DFT results

compound  system  theory  remark  result
amorphous mixed oxide of indium, gallium and zinc in the atomic proportions 2:2:1  O atom (bonded to 1 In and 2 Ga at 1.83 to 2.16 Å), sample 8, generated by quenching, no defect introduced  r2SCAN with semicore states  such values missed their lab check; a learned potential made the glass  quadrupole coupling C_Q of ¹⁷O 5.39 MHz
anatase TiO₂ supercell of 12 formula units with 1 Ti replaced by Zn and 1 O vacancy  most stable configuration found, cell and ions fully relaxed, Cm symmetry  r2SCAN+rVV10  not checked against measurements  shortest lattice constant 3.726 Å; middle lattice constant 3.805 Å; longest lattice constant 9.807 Å; volume per formula unit 34.76 Å³; largest displacement from an ideal site 0.92 Å
H–I bond scission in adsorbed HI to give adatoms on oxygen-precovered Mo(110) (10.7 O atoms/nm²)  simulation cell of 1.12 nm² in the surface plane  optB88-vdW//rev-vdW-DF2  the same calculation in rev-vdW-DF2 missed its lab check on clean surfaces' barriers; the layer has a lower arrangement that the search missed; the saddle is mainly another motion than the bond's breaking; the clean surface's value is doubtful  energy of the transition state less that on the clean surface, both relative to the gas 0.32 eV
4H-silicon carbide  substitutional Ag impurity at the Si site (Ag_{Si}), h configuration on the Si sublattice, M(q = 0) = 3 μ_B, M(q = -1) = 2 μ_B  r2SCAN meta-GGA  the spin is unsure; such values missed their lab check  emission width at 0 K (electron capture at charge 0) 0.32 eV; emission width at 0 K (hole capture at charge -1) 0.32 eV